Task: estimate the r²SCAN result for the neutral Vac_Al defect in orthorhombic MoCuAl2 intermetallic [Cmmm] (cell size N_atoms = 32).
Answer: mean outward NN displacement Δr around the defect -0.054 Å and largest displacement of a host atom 0.129 Å

Q: What does GGA-PBEsol give for the (111) surface of cubic Mg6Ga2N (magnesium gallium nitride) [Fm-3m] (5.0 Å slab)?
A: The surface energy γ is 0.75 J m⁻².

Q: What does r2SCAN+rVV10 give for the neutral Co_Al defect in cubic Co2AlSi (cobalt aluminum silicide) [Fm-3m] (cell size N_atoms = 32)?
A: The electronic density of states near the Fermi level (within about 0.4 eV) is 0.283 states/eV per atom, the spin polarisation in the vicinity of the Fermi level is 36.65 %, the total spin magnetic moment of the cell is 14 μB and the max. atomic spin moment ms is 2.212 μB.

Task: estimate the r²SCAN result for the (110) surface of Ta4Ir5Zn [P4/mmm] (8.1 Å film).
Answer: surface energy γ 2.84 J m⁻²

Q: What does PBEsol+DMFT give for the (100) surface of tetragonal Ti4Nb4Ir intermetallic [I4/mmm] (9.6 Å slab)?
A: The maximum PM-phase persistent d-shell moment is 0.210 μB, the largest instantaneous d-shell moment m_inst is 1.815 μB and the quasiparticle mass renormalization is 1.168.

Task: estimate the optB86b-vdW result for the (100) surface of monoclinic Ta4Mo3 intermetallic [C2/m] (5.1 Å slab) (remark: doubtful: it includes the strain energy of another functional's geometry).
Answer: surface energy γ 3.22 J m⁻²

Task: estimate the r2SCAN+D3(BJ) result for trigonal W3NbS5Se3 [P3m1].
Answer: electronic density of states near the Fermi level (within about 0.4 eV) 0.200 states/eV per atom

Q: What does BEEF-vdW give for the Cl_P defect (9-fold site) in hexagonal MgCo6P4 (magnesium cobalt phosphide) [P-6m2] (substituted fraction x = 1/12)?
A: The electronic density of states near the Fermi level (within about 0.4 eV) is 0.699 states/eV per atom.

Task: estimate the r²SCAN result for the Cr_Sn defect in monoclinic SnCdAg2SSe3 [Cm] (substituted fraction x = 1/4).
Answer: total spin magnetic moment of the cell 2 μB and max. atomic spin moment ms 2.291 μB

Q: What does r²SCAN give for the (001) surface of monoclinic KAuCl4 (potassium gold chloride) [P21/c] (12.0 Å slab)?
A: The electron affinity is 5.04 eV.

Q: What does BEEF-vdW give for tetragonal Ca5Ag4Zn intermetallic [P4/mmm]?
A: The electronic density of states near the Fermi level (within about 0.2 eV) is 0.761 states/eV per atom.

Q: What does GAM give for a neutral Cd vacancy in Rb2Cd2OSe2 [C2/m] (28-atom cell) (remark: doubtful: the moment doesn't fit the electron count, so bands are partly filled on this k-mesh)?
A: The total spin magnetic moment of the cell is 1.326 μB and the max. atomic spin moment ms is 0.518 μB.

Q: What does MACE-MPA-0 (machine-learned potential) give for the Ti_Sc defect (site 3 of 3) in triclinic ordered Sc0.5In0.5N [P1] (substituted fraction x = 1/6)?
A: The ΔE_sub is 0.55 eV.

Q: What does r2SCAN+D3(BJ) give for hexagonal Bi2Ge3O9 [P63/m] (remark: doubtful: it includes the strain energy of another functional's geometry)?
A: The E_f is -1.68 eV/atom.

Task: estimate the SG4 result for the tetragonal KBH4(100) surface (7.0 Å slab).
Answer: surface energy γ 0.20 J m⁻²

Task: estimate the GGA-PBEsol result for a neutral Y vacancy (next to 3 Se and 3 Te) in Y6Te3Se2 [C2/m] (33-atom cell, from the pure elements).
Answer: formation energy E_f 1.40 eV

Q: What does r2SCAN+SOC give for the (110) surface of tetragonal Mg3Zn2Sn intermetallic [P4/mmm] (7.0 Å slab)?
A: The electronic density of states near the Fermi level (within about 0.2 eV) is 0.349 states/eV per atom.

Q: What does SevenNet-l3i5 (machine-learned potential) give for the As_Se defect (next to 3 Cd and 1 Mg) in tetragonal ordered Mg0.125Cd0.75Zn0.125Se [I-4m2] (substituted fraction x = 1/16) (remark: doubtful)?
A: The ΔE_sub is 1.69 eV.

Q: What does r2SCAN+D3(BJ) give for a freestanding sheet of trigonal SbTeBr [P3m1] (3-layer)?
A: The avg. NN distance rNN is 2.981 Å, the geometric thickness (center to center of the outermost atoms) is 16.80 Å and the avg. interlayer spacing is 6.644 Å.

Q: What does SOGGA give for the Hg_In defect (site 1 of 3) in tetragonal In6GaAs7 (indium gallium arsenide) [I-4m2] (substituted fraction x = 1/12)?
A: The ΔE_sub is 1.06 eV.

Task: estimate the HSE result for the (010) surface of monoclinic YInSe3 (yttrium indium selenide) [P21/m] (14.5 Å slab) (remark: doubtful: the cells may differ in a second way, such as a distortion that only some of them made, so their differences needn't come from the stated change).
Answer: calculated band gap Eg 2.58 eV

Q: What does SOGGA give for Ag substituting for In in CePd2In [P63/mmc] (1 in 8)?
A: The electronic density of states near the Fermi level (within about 0.4 eV) is 2.547 states/eV per atom, the spin polarisation in the vicinity of the Fermi level is 38.24 %, the total spin magnetic moment of the cell is 3.992 μB and the max. atomic spin moment ms is 0.449 μB.

Task: estimate the GGA-PBEsol result for orthorhombic ordered Cs2MgPbAs0.5P1.5 [Fmm2].
Answer: calculated band gap Eg 0.00 eV

Task: estimate the AM05 result for hexagonal ZrTiGe (zirconium titanium germanide) [P-62m].
Answer: electronic density of states near the Fermi level (within about 0.4 eV) 0.805 states/eV per atom

Q: What does r²SCAN give for orthorhombic V5Ru6Zn intermetallic [Cmmm]?
A: The electronic density of states near the Fermi level (within about 0.4 eV) is 1.019 states/eV per atom.

Task: estimate the GGA-PBEsol result for monoclinic Ba2Zr6O13 (barium zirconium oxide) [C2/m].
Answer: electronic density of states near the Fermi level (within about 0.4 eV) 0.182 states/eV per atom

Q: What does r²SCAN give for tetragonal ordered ScZr0.5Ti0.5Co2 [P4/mmm] (remark: doubtful)?
A: The electronic density of states near the Fermi level (within about 0.4 eV) is 0.399 states/eV per atom, the spin polarisation in the vicinity of the Fermi level is 51.52 %, the max. atomic spin moment ms is 1.281 μB and the mixing energy relative to ScTiCo2 and ScZrCo2 in the Fm-3m structure is 10.00 meV per atom.

Task: estimate the BEEF-vdW result for the (001) surface of CrB4 [Pnnm] (8.5 Å film).
Answer: total magnetic moment per atom 0.09 μ_B/atom

Task: estimate the BEEF-vdW result for MgFeF4 [C2/c] (remark: doubtful: it includes the strain energy of another functional's geometry).
Answer: E_f -2.81 eV/atom

Task: estimate the HSE result for the (100) surface of Ca2MgSe3 [Immm] (4.0 Å film).
Answer: electron affinity 2.34 eV

Q: What does r²SCAN give for the neutral Vac_Ag defect in trigonal NiAgAl3 intermetallic [P3m1] (45-atom cell, μi = μi(pure element))?
A: The formation energy E_f is 0.55 eV.

Q: What does r2SCAN+rVV10 give for the (100) surface of orthorhombic Cr2AlB2 (chromium aluminum boride) [Cmmm] (5.8 Å slab)?
A: The electron work function is 4.44 eV.